RPA@r2SCAN predicts that tetragonal Al2 Ru1 (space group I4/mmm) has a heat of formation of -0.70 eV/atom.
GGA-PBEsol predicts that tetragonal Cd2 Se1 Te2 Zn1 (space group I-4m2) (in the Hg$_{2}$ZnSeTe$_{2}$ lattice) has a min. optical phonon freq. at Γ (imag. as negative) of 40.50 cm⁻¹.
PET-MAD-S 1.6 (machine-learned potential) gives Al5PSb4 (space group Imm2) a K$_{0}$ of 55 GPa.
r²SCAN predicts that tetragonal O1 Po1 Sr2 (space group P4/nmm) (strained +1.5% in shear between [001] and [110]) has a static relative permittivity of 13.0.
evGW0@r2SCAN predicts that orthorhombic ordered Hg$_{0.5}$Mg$_{0.5}$S$_{0.75}$Se$_{0.25}$ (space group Pmm2) has a theoretical bandgap of 2.05 eV.
RS-DDH gives trigonal Al3 N6 Sc2 Y1 (space group P-3m1) a theoretical bandgap of 0.92 eV.
r²SCAN gives tetragonal Ag1 Co1 Cu1 Ti1 (space group P4mm) (under an applied pressure of 4 GPa) an in-plane ρ$_{0}$ × λ (⊥ c) of 10.34 10⁻¹⁶ Ω m² and a bulk resistivity × MFP, c direction of 12.01 10⁻¹⁶ Ω m².
r²SCAN gives trigonal Ba1 Bi2 La1 Ni2 (space group P-3m1) a lattice constant a of 4.510 Å, a lattice parameter c of 9.336 Å, a density ρ of 8.196 g cm⁻³ and a nearest-neighbor distance averaged over all atoms of 2.884 Å.